Computed values

Calculations on AgLiMnS2 (space group I-4m2) with GGA-PBEsol (remark: not the ground state) yield a volume of 16.9 Å³ per atom.
With PET-OMat-S (machine-learned potential), we obtain for the tungsten ruthenium silicide W3Ru2Si10 (space group No. 12) a bulk modulus of 194 GPa.
Calculations on rocksalt calcium monoselenide (space group No. 225) with SevenNet-l3i5 (machine-learned potential) yield a volume of 26.6 Å³ per atom.
Calculations on Y2NiO4 (space group I4/mmm) with GGA-PBEsol yield a volume of 11.9 Å³ per atom.
Calculations on NbPtSe4 (space group P2/m) (at 8 GPa) with GFN1-xTB (tight binding) (remark: doubtful: it relaxed to a cell whose proportions differ from the given one's by over 8%) yield a volume of 16.4 Å³ per atom.
With r²SCAN, we obtain for the indium lithium oxide InLiO (space group No. 12) a volume of 16.3 Å³ per atom.
In the lab, ZnSnP2 (chalcopyrite, I-42d) shows a density of 4.52 g/cm³ (298 K, X-ray). With DFT-LDA, we obtain for zinc tin diphosphide (space group No. 43) (I-4-ordered) a lattice constant a of 7.891 Å, a lattice constant b of 7.892 Å, a lattice constant c of 11.19 Å, a density of 4.688 g/cm³ and a mean distance to the nearest neighbour of 2.380 Å.
Calculations on the aluminum gallium oxide AlGaO3 (space group No. 161) (-1% (11-20) biaxial strain) with GGA-PBEsol yield a strain normal to the (11-20) plane of 0.690 %.
With GW (G₀W₀@PBE), we obtain for ordered GaP0.5As0.25Sb0.25 (space group No. 25) a computed smallest direct gap of 0.938 eV.
Calculations on the cadmium tin sulfide CdSnS2 (space group No. 140) with PET-MAD-S 1.6 (machine-learned potential) yield a volume of 31.6 Å³ per atom.
With r²SCAN, we obtain for the cobalt nickel boride CoNiB (space group No. 46) (remark: doubtful: it includes the strain energy of another functional's geometry) a formation energy of -0.18 eV per atom.
Calculations on the titanium aluminum oxide TiAlO3 (space group No. 161) (ε_[1-100] = +2%, uniaxial) with SevenNet-l3i5 (machine-learned potential) yield an energy relative to the unstrained cell of 2.616 meV/atom and a uniaxial stress, positive in tension of 4.319 GPa.